| Formula | System | Functional | Remark | Result |
|---|---|---|---|---|
| ZnEt2 adsorbed on diamond(111), with one H on each top C atom | coverage 1.14 per nm², intact | RPBE-D3//r²SCAN+rVV10 | not checked against measurements | adsorption energy (negative if bound) -0.50 eV |
| SiHMe3 adsorbed on bare β-Si3N4(0001) | coverage 0.67 per nm², intact | RPBE-D3//r²SCAN+rVV10 | not checked against measurements; the surface is metastable, as it has a lower form; at best metastable, as a reacted form is lower in r2SCAN+rVV10 | adsorption energy (negative if bound) -1.34 eV |
| SiHI$_{3}$ adsorbed on the Si-terminated HfSi(210) surface (b < c < a) | - | rev-vdW-DF2 | this method missed its lab check; an adsorbate has partly split; some starts fell apart, so it may be short-lived | adsorption energy E$_{ads}$ (negative = bound) -2.52 eV; formation energy referenced to gas-phase HI, SiH$_{4}$ and H$_{2}$ -4.54 eV |
| adsorbed AlF$_{3}$ on Rh(100) | - | rev-vdW-DF2 | this method missed its lab check | adsorption energy E$_{ads}$ (negative = bound) -1.33 eV; E$_{form}$ (ref. Al(s), HF(g), H$_{2}$(g)) -5.05 eV |
| SiBr3I adsorbed on Si-terminated Mo5Si3(110) | - | r²SCAN+rVV10//rev-vdW-DF2 | the same calculation in rev-vdW-DF2 missed its lab check | adsorption energy E$_{ads}$ (negative = bound) -0.77 eV; energy of formation from HBr(g), SiH$_{4}$(g), HI(g) and H$_{2}$(g) -3.79 eV |
| Ir(CH$_{2}$CHCH$_{2}$)(CO)$_{3}$ adsorbed on Ir(211) already carrying 5.5 H adatoms per square nanometre | 1.82 nm² cell | optB88-vdW//rev-vdW-DF2 | the same calculation in rev-vdW-DF2 missed its lab check on clean surfaces; an adsorbed state may be short-lived; it may split as it lands | adsorption energy E$_{ads}$ (negative = bound) -3.00 eV; change in adsorption energy relative to the clean surface (positive = weaker binding) 0.84 eV |
| SiH$_{2}$Cl$_{2}$(ads) on Si-terminated t-WSi$_{2}$(112) with preadsorbed Si (14.5 nm⁻²) | 1.24 nm² cell | optB88-vdW//rev-vdW-DF2 | the same calculation in rev-vdW-DF2 missed its lab check on clean surfaces; the surface itself rearranges; the layer rearranges into a lower form than its reference; an adsorbed state may be short-lived; the search may have missed a lower arrangement of the layer | adsorption energy E$_{ads}$ (negative = bound) -0.67 eV; change in adsorption energy relative to the clean surface (positive = weaker binding) -0.22 eV |
| SiHMe3 adsorbed on Ge(100)-(2×1), with one OH and one H on each dimer, and every OH on the same side of the row | coverage 0.78 per nm², intact | rev-vdW-DF2//r²SCAN+rVV10 | not checked against measurements; at best metastable, as a reacted form is lower in r2SCAN+rVV10 | adsorption energy (negative if bound) -0.36 eV |